Computed values

Crystal, Case, Method, Theoretical largest gap near E_F [eV], Theoretical E_gap (HOMO-LUMO) [eV]
ReMo3TaS10, 2D sheet, HSE06, 1.202, 1.202